DFT results

tetragonal Hf₄ZrN₅(001) (#87) by RPBE (remark: on (001), N next to Hf, H to Hf and N) => Ea(NH₃(g) dissociative adsorption, RPBE) 0.32 eV, dissociation barrier of adsorbed NH₃ (RPBE) 0.93 eV, RPBE energy of the NH₃ dissociation transition state relative to the gas-phase molecule and clean surface 0.32 eV
orthorhombic CaCuGe₃(131) (#65) by RPBE (remark: on (131), N next to Ca, H to Ca and Ge) => Ea(NH₃(g) dissociative adsorption, RPBE) 0.88 eV, dissociation barrier of adsorbed NH₃ (RPBE) 1.48 eV, RPBE energy of the NH₃ dissociation transition state relative to the gas-phase molecule and clean surface 0.88 eV
tetragonal MgIn₂SnAs₄(102) (#121) by RPBE (remark: on (102), N next to In, H to As) => Ea(NH₃(g) dissociative adsorption, RPBE) 0.59 eV, dissociation barrier of adsorbed NH₃ (RPBE) 1.44 eV, RPBE energy of the NH₃ dissociation transition state relative to the gas-phase molecule and clean surface 0.589 eV, RPBE energy of NH₃ fragments coadsorbed on neighboring sites 0.40 eV
Li4Tb3Sn4 (Immm), (011) surface by RPBE (remark: on (011), N next to Tb, H to Sn and Tb) => Ea(NH₃(g) dissociative adsorption, RPBE) 0.24 eV, dissociation barrier of adsorbed NH₃ (RPBE) 1.04 eV, RPBE energy of the NH₃ dissociation transition state relative to the gas-phase molecule and clean surface 0.244 eV
Y4ZrN5 (I4/m), (001) surface by RPBE (remark: on (001), N next to Y, H to N and Y) => Ea(NH₃(g) dissociative adsorption, RPBE) 0.12 eV, dissociation barrier of adsorbed NH₃ (RPBE) 0.53 eV, RPBE energy of the NH₃ dissociation transition state relative to the gas-phase molecule and clean surface 0.116 eV
orthorhombic YCoSn(101) (#62) by RPBE (remark: on (101), with the saddle 0.05 eV below the gas) => Ea(NH₃(g) dissociative adsorption, RPBE) 0.00 eV